Computed values

Q: What does PBEsol give for ZrTiPbS2 (space group Cmcm)?
A: The lowest zone-center optical phonon frequency (negative if imaginary) is -106.9 1/cm.

Task: estimate the PBEsol result for Ti3WNi2 (space group P4/mmm).
Answer: formation energy per atom -0.26 eV atom⁻¹